Calculated properties

At the RPBE level, a single Al atom adsorbed on the Ta(110) surface at a biaxial tensile strain of 3% (remark: not checked against measurements) shows a minimum activation energy for surface diffusion by hopping of 0.488 eV. At the r2SCAN+rVV10 level, a single Cu adatom on Al(111) under 3% of biaxial tension (remark: not checked against measurements) shows a minimum activation energy for surface diffusion by hopping of 0.050 eV and a barrier for replacement of a surface-layer atom by the adatom (exchange process) of 0.231 eV. According to RPBE, an individual aluminum atom adsorbed on the (111) surface of platinum under an equibiaxial compressive strain of 1.5% (remark: not checked against measurements) has a minimum activation energy for surface diffusion by hopping of 0.214 eV. At the r2SCAN+rVV10 level, a single Au adatom on Rh(111) under 1.5% of biaxial compression (remark: not checked against measurements; the slab's magnetism may be an artefact) shows a minimum activation energy for surface diffusion by hopping of 0.125 eV.